Calculated properties

At the CCSD(T)//PBE0-D3(BJ) level, the gas-phase reaction RuCl3 + H2 → RuHCl2 + HCl (remark: not checked against measurements; the program warned about an electronic state) shows a ΔH(298 K) of reaction of -15.5 kJ mol⁻¹.
At the ωB97M-V//PBE0-D3(BJ) level, the gas-phase reaction MoF3 → MoF2 + F shows an enthalpy change for the reaction at 298 K of 528.5 kJ mol⁻¹.
At the r2SCAN+rVV10//PBE0-D3(BJ) level, the gas-phase reaction SiH3OC(CF3)(CHC(CF3)(O)) → SiH2OC(CF3)(CHC(CF3)(O)) + H shows an enthalpy change for the reaction at 298 K of 148.5 kJ mol⁻¹.
According to PBE0-D3(BJ), the gas-phase reaction TaBr5 → TaBr4 + Br (remark: not checked against measurements) has an enthalpy change for the reaction at 298 K of 274.0 kJ mol⁻¹ and a ΔrS(298 K, 1 bar) of 145 J/(mol K).
According to r2SCAN-D4//PBE0-D3(BJ), the gas-phase reaction SnMe3(iBu) → SnHMe3 + Me2C=CH2 (remark: not checked against measurements) has a ΔH(298 K) of reaction of 87.1 kJ mol⁻¹.
At the CCSD(T)//ωB97X-D3(BJ) level, ZrCl4 + SiH(CH3)3 → ZrHCl3 + SiCl(CH3)3 (gas-phase ligand exchange) (remark: not checked against measurements) shows a molar reaction enthalpy ΔrH at T = 298 K of 89.2 kJ mol⁻¹.
At the CCSD(T)//PBE0-D3(BJ) level, the gas-phase reaction Ir(acac)(CO)2 → Ir(CO)2 + acac (acac: acetylacetonate) (remark: not checked against measurements; spin-orbit coupling is treated only roughly) shows an enthalpy change for the reaction at 298 K of 439.6 kJ mol⁻¹.
At the PBE0-D3(BJ)//ωB97X-D3(BJ) level, the gas-phase oxidative addition of H2O to Mo(CO)5 to form MoH(OH)(CO)5 (remark: the same calculation in ωB97M-V missed its lab check on transition metals' reaction enthalpies) shows a molar reaction enthalpy ΔrH at T = 298 K of 39.7 kJ mol⁻¹.
At the CCSD(T)//PBE0-D3(BJ) level, the gas-phase reaction AsH2(SiH3) → AsH + SiH4 (remark: not checked against measurements) shows a ΔH(298 K) of reaction of 174.7 kJ mol⁻¹.
At the PBE0-D3(BJ)//ωB97X-D3(BJ) level, the protolytic elimination of HBr from NbBr5 + HI to form NbBr4I in the gas phase (remark: the same calculation in ωB97M-V missed its lab check on transition metals' reaction enthalpies) shows a molar reaction enthalpy ΔrH at T = 298 K of 5.0 kJ mol⁻¹.
At the r2SCAN-D4//PBE0-D3(BJ) level, the gas-phase reaction Ta(vinyl)Cl4 → TaHCl4 + C2H2 (remark: not checked against measurements) shows a ΔH(298 K) of reaction of 185.7 kJ mol⁻¹.
At the PW6B95-D3(BJ)//ωB97X-D3(BJ) level, the gas-phase ligand exchange Ru(EtCp)(dmpd) + Al(CH3)3 → Ru(EtCp)(CH3) + Al(dmpd)(CH3)2 (dmpd: 2,4-dimethylpentadienyl) (remark: not checked against measurements) shows a molar reaction enthalpy ΔrH at T = 298 K of 261.6 kJ mol⁻¹.
At the ωB97M-V//PBE0-D3(BJ) in PySCF level, the gas-phase reaction Si(iPr)F3 → SiHF3 + propene (remark: not checked against measurements) shows a ΔH(298 K) of reaction of 131.0 kJ mol⁻¹.
According to r2SCAN-D4//ωB97X-D3(BJ), the gas-phase oxidative addition of Si2H6 to NiCl2 to form Ni(SiH3)2Cl2 (remark: the same calculation in ωB97M-V missed its lab check on transition metals' reaction enthalpies) has a molar reaction enthalpy ΔrH at T = 298 K of -65.9 kJ mol⁻¹.
According to PW6B95-D3(BJ)//ωB97X-D3(BJ), the gas-phase reaction Mo(CO)5 + C6H5OH → MoH(OC6H5)(CO)5 (second reactant: a molecular model of a phenolic hydroxyl; surface modeled: an oxidised carbon mask, or a resist) (remark: not checked against measurements; the product's new H bridges the metal and a ligand's carbon) has a molar reaction enthalpy ΔrH at T = 298 K of 36.6 kJ mol⁻¹.
According to PBE0-D3(BJ), the gas-phase reaction Si(NEt2)4 → Si(NHEt)(NEt2)3 + C2H4 (remark: not checked against measurements) has a ΔH(298 K) of reaction of 82.6 kJ mol⁻¹ and an entropy change of the reaction at 298 K and 1 bar of 194 J/(mol K).